First-principles data

Crystal; Symmetry; Method; I 5p electron count per atom (filled states); Centroid of the occupied I 5p PDOS (E_VBM = 0) [eV]
Ag2HgAuI6; P1; r2SCAN+rVV10; 5.4; -2.51